Calculated properties

r²SCAN gives an O vacancy with added NH near the interface of SiO2 on Si0.75Ge0.25(001) strained to Si (0.3 Å into the Si0.75Ge0.25 from interface 1) (remark: one site in one model; shallow levels aren't counted) a lowest-energy charge state over the entire Si0.75Ge0.25 bandgap of 0.00 e. HSE06 predicts that Al on Si's site near the interface of pseudomorphic Si0.75Ge0.25 on Si(001) (depth 2.1 Å in Si0.75Ge0.25 from interface 1, 4 Si nearest neighbours) (remark: one site in one model; shallow levels aren't counted) has a lowest-energy charge state over the entire Si0.75Ge0.25 bandgap of -1 e. r²SCAN predicts that As_Si near the interface of HfO2/SiO2 on Si0.75Ge0.25(001) strained to the lattice constant of Si (3.1 Å into Si0.75Ge0.25 from interface 1 (top (001) face of Si0.75Ge0.25, in contact with SiO2)) (remark: one site in one model; shallow levels aren't counted) has a lowest-energy charge state over the entire Si0.75Ge0.25 bandgap of 1 e.